When ReRuP (Pnma) is calculated with DFT-r2SCAN, the plasmonic quality factor −ε1/ε2 at 450 nm is 0.00, the reflectivity at 450 nm is 55 % and the ΔR between polarizations at 450 nm is 4 points.